{"compound": "BaHfN₂", "space_group": "P4/nmm", "method": "PBEsol", "formation energy [eV/atom]": -1.44}
{"compound": "ScHfIrCu", "space_group": "F-43m", "method": "mBEEF", "formation energy [eV/atom]": -0.68}
{"compound": "In3GaAs3Sb", "space_group": "Cm", "method": "rVV10", "remark": "doubtful: it includes the strain energy of another functional's geometry", "formation energy [eV/atom]": -0.15}
{"compound": "Ti₂CuAl", "space_group": "Pmmm", "method": "PET-OMAD-S (machine-learned potential)", "formation energy [eV/atom]": -0.23}
{"compound": "YAgSe₂", "space_group": "P-3m1", "method": "r2SCAN+D3(BJ)-ATM", "formation energy [eV/atom]": -1.43}
{"compound": "CaHfPt₂", "space_group": "P4/mmm", "method": "PET-OMat-S (machine-learned potential)", "formation energy [eV/atom]": -1.04}
{"compound": "Ga3Al2N3As2", "space_group": "R3m", "method": "LDA", "remark": "doubtful: it includes the strain energy of another functional's geometry", "formation energy [eV/atom]": -0.48}
{"compound": "BaGa4Zn3", "space_group": "P4/mmm", "method": "PBEsol", "formation energy [eV/atom]": -0.24}